Simulation summary

With r2SCAN meta-GGA, we obtain for the (11-20) facet of MgLa2NbO6 in R-3, #148 (5.7-Å-thick slab) a surface energy of 1.08 J m⁻². With HSE06 hybrid DFT, we obtain for the (001) surface of BaCuGa2 in Cmcm (10.6 Å film) (remark: doubtful: it includes the strain energy of another functional's geometry) a surface energy of 0.84 J m⁻². Calculations on the (100) surface of Zr3Al2 in P42/mnm (3.8 Å film) with vdW-DF2 (remark: doubtful: it includes the strain energy of another functional's geometry) yield a surface energy of 1.63 J m⁻². Calculations on the (10-11) facet of Hf4C3 in R-3m, #166 (8.5-Å-thick slab) with r2SCAN meta-GGA yield a surface energy of 3.39 J m⁻². With r2SCAN meta-GGA, we obtain for the (010) facet of Hf2CoSi2 in C2/m, #12 (5.8-Å-thick slab) a surface energy of 2.66 J m⁻². With DFT (PBEsol), we obtain for the (001) facet of Hf2TiN2 in C2/m, #12 (16.9-Å-thick slab) a surface energy of 2.48 J m⁻². Calculations on the (10-10) facet of CsMgI3 in P6_3/mmc, #194 (14.1-Å-thick slab) with r2SCAN meta-GGA yield a surface energy of 0.08 J m⁻². With r2SCAN meta-GGA, we obtain for the (100) facet of Mg4ScSe5 in I4/mmm, #139 (5.8-Å-thick slab) a surface energy of 0.92 J m⁻². Calculations on the (110) facet of YScIrZn in F-43m, #216 (9.5-Å-thick slab) with optB88-vdW (remark: doubtful: it includes the strain energy of another functional's geometry) yield a surface energy of 1.44 J m⁻². Calculations on the (100) facet of CrB-type YGe (10.6-Å-thick slab) with r2SCAN meta-GGA yield a surface energy of 1.61 J m⁻². Calculations on the (10-10) facet of Y2ZrZn3 in P-3m1, #164 (8.4-Å-thick slab) with PET-OMAD-S (machine-learned potential) yield a surface energy of 1.23 J m⁻². With r2SCAN meta-GGA, we obtain for the (001) facet of RbCdGeAs2 in P-1, #2 (12.2-Å-thick slab) a surface energy of 0.55 J m⁻². With DFT (PBEsol), we obtain for the (100) facet of In2GaAs3 in Cmc2_1, #36 (4.1-Å-thick slab) a surface energy of 0.45 J m⁻². Calculations on the (110) facet of YAuCuIn in F-43m, #216 (4.8-Å-thick slab) with rMS-RPBEl (remark: doubtful: it includes the strain energy of another functional's geometry) yield a surface energy of 1.02 J m⁻². Calculations on the (010) facet of ScCoTiSi2 in C2/m, #12 (3.9-Å-thick slab) with HSE03 (remark: doubtful: it includes the strain energy of another functional's geometry) yield a surface energy of 2.25 J m⁻². Calculations on the (001) facet of Sc3Te4 in C2/m, #12 (18.8-Å-thick slab) with PET-MAD-S 1.6 (machine-learned potential) yield a surface energy of 0.96 J m⁻². With DFT (PBEsol), we obtain for the (001) facet of VPd in P4/nmm, #129 (5.9-Å-thick slab) a surface energy of 1.89 J m⁻². With HSE06 hybrid DFT, we obtain for the (100) facet of BaSr3Pd in I4mm, #107 (9.1-Å-thick slab) (remark: doubtful: it includes the strain energy of another functional's geometry) a surface energy of 0.36 J m⁻². With HISS, we obtain for the (100) surface of Sc4TiN4 in I4/m (3.5 Å film) (remark: doubtful: it includes the strain energy of another functional's geometry) a surface energy of 1.69 J m⁻². With DFT (PBEsol), we obtain for the (100) facet of ScGeTe in P4/nmm, #129 (9.6-Å-thick slab) a surface energy of 1.09 J m⁻². Calculations on the (100) facet of Ti2NbGe2 in P4/mbm, #127 (10.2-Å-thick slab) with r²SCAN+D3(BJ) yield a surface energy of 2.83 J m⁻². With r2SCAN meta-GGA, we obtain for the (001) facet of CsVSe2 in C2/c, #15 (5.3-Å-thick slab) a surface energy of 0.45 J m⁻². Calculations on the (100) facet of LaFeSi2 in Cmcm, #63 (10.3-Å-thick slab) with HSE06 hybrid DFT (remark: doubtful: it includes the strain energy of another functional's geometry) yield a surface energy of 0.44 J m⁻². Calculations on the (100) facet of Y2Au2Pb in P4_2/mnm, #136 (4.0-Å-thick slab) with PET-OMat-S (machine-learned potential) yield a surface energy of 0.95 J m⁻².